Within transition-state theory on r2SCAN+rVV10, the reaction Ru(tmm)(CO)3 → Ru(tmm)(CO)2* + CO (Ru(tmm)(CO)3 = tricarbonyl(trimethylenemethane)ruthenium) at a full inhibitor layer of aniline (bound by aniline → C6H6N* + H*; 1.7 per nm²) on adsorbate-free amorphous HfO2 (supercell area 1.19 nm², p_gas = 10 Pa) (remark: not checked against measurements; an unconfirmed saddle; one patch of a glass that a learned potential made; with estimated vibrations) is found to have a log10 of the net turnover frequency in s⁻¹ at 150 °C, neglecting competing reactions of -15.5, a log10 of the net turnover frequency in s⁻¹ at 250 °C, neglecting competing reactions of -12.7 and a log10 of the net turnover frequency in s⁻¹ at 350 °C, neglecting competing reactions of -10.8.